Computed values

With r2SCAN+D3(BJ), we obtain for RbKAlF5 [Pmmm] a static relative permittivity of 4.9.